Calculations on LaBiIn₂O₆ [#164] with PET-OMat-S (machine-learned potential) yield a volume of 15.9 Å³ per atom.
Calculations on TiNbCu₆ [#25] with PET-OMAD-S (machine-learned potential) yield a bulk modulus of 155 GPa.
Calculations on ordered W₀.₅Mo₀.₅Ru₃ [#187] with GGA-PBEsol yield a lattice constant a of 5.440 Å, a lattice constant c of 4.317 Å, a density of 13.30 g/cm³ and a mean distance to the nearest neighbour of 2.669 Å.
With RPBE, we obtain for ordered PbS₀.₆Se₀.₄ [#166] a calculated band gap of 0.64 eV.
Calculations on ScZr₃Si₄ [#44] (+2% biaxial strain in the (001) plane) with MACE-MPA-0 (machine-learned potential) yield an energy relative to the unstrained cell of 13.65 meV/atom and a mean in-plane stress, positive in tension of 5.856 GPa.
Calculations on Al₂NP [#187] with r2SCAN+rVV10 yield an electron effective mass of 0.16 electron masses.
With HSE03, we obtain for AgCrSe₂ [#160] (spins alternating (10-10) planes) a largest spin moment on one atom of 3.050 μB. In experiments on AgCrSe2 (R3m), the ordered moment is 2.7 μB (for Cr, neutron diffraction).
Calculations on Ge2Y2O5 [P-3m1] with rev-vdW-DF2 yield a hole mass (harmonic mean over directions) of 1.619 m_e.